Computed values

We ran MACE-MPA-0 (machine-learned potential) on neutral interstitial N (N$_{i}$) in hP16-WB$_3$ (P6$_3$/mmc, #194) (B-rich limit, 48-atom supercell) and found that its formation energy is 1.89 eV. We ran rev-vdW-DF2 on the (10-10) surface of Sc2Ir3Ga (P-3m1) (3.8 Å film) (remark: doubtful: it includes the strain energy of another functional's geometry) and found that its E$_{surf}$ is 2.25 J/m2.